Computed values

GaY₄As₅ in Imm2 / PET-OMat-S (machine-learned potential) / B_0: 44 GPa
Ca₆SSe₃Te₂ in C2/m / PET-OMAD-S (machine-learned potential) / B_0: 47 GPa
MgNaAsO₄ in I4̄ / MACE-MPA-0 (machine-learned potential) / B_0: 44 GPa
BaMgAg2 in R-3m / AM05 / B_0: 38 GPa
GaTiMg₂ in P4/mmm / HSE06 / B_0: 75 GPa
MgAu2AgAl2 in P-3m1 / SevenNet-l3i5 (machine-learned potential) / B_0: 97 GPa
TiMnAu4 in C2/m / SevenNet-l3i5 (machine-learned potential) / B_0: 115 GPa
Bi₂CdK₄ in R3̄m / PET-OMAD-S (machine-learned potential) / B_0: 11 GPa